Simulation summary

We ran DFT-r2SCAN on TlTeI3 (P1) and found that its net magnetic moment μ is 0.00 μB per atom.
When orthorhombic Hf4MnN2 (Cmcm) is calculated with DFT-r2SCAN, the net magnetic moment μ is 0.00 μB per atom.
We ran r2SCAN+U on monoclinic Co2K6O7 (P21/c) and found that its net magnetic moment μ is 0.00 μB per atom.
When rhombohedral CaCd2O4Sr (R-3m) is calculated with DFT-r2SCAN, the net magnetic moment μ is 0.00 μB per atom.
When orthorhombic Ca2MoO4 (Pbca) is calculated with r2SCAN+U, the net magnetic moment μ is 0.00 μB per atom.
When Sc3NCl3 (R-3) is calculated with r2SCAN+rVV10, the net magnetic moment μ is 0.00 μB per atom.
When orthorhombic CdLiO4P (Pna21) is calculated with DFT-r2SCAN, the net magnetic moment μ is 0.00 μB per atom.
We ran DFT-HSE06 on Sr2CaBN3 (P4/mmm) and found that its net magnetic moment μ is 0.00 μB per atom.
We ran r2SCAN+rVV10 on trigonal As2TeY3 (P-3m1) and found that its net magnetic moment μ is 0.00 μB per atom.
When monoclinic Ac2Ge4Sr3 (P21/c) is calculated with DFT-r2SCAN, the net magnetic moment μ is 0.00 μB per atom.
We ran DFT-r2SCAN on tetragonal N2Sc7Sn3 (I4/mmm) and found that its net magnetic moment μ is 0.00 μB per atom.
When tetragonal CaGe3Sr4 (I4/mcm) is calculated with DFT-r2SCAN, the net magnetic moment μ is 0.00 μB per atom.